Cs4Sn3PbBr12 (Im-3m) | r²SCAN | harmonic average of the effective mass of holes over crystal directions 0.087 mₑ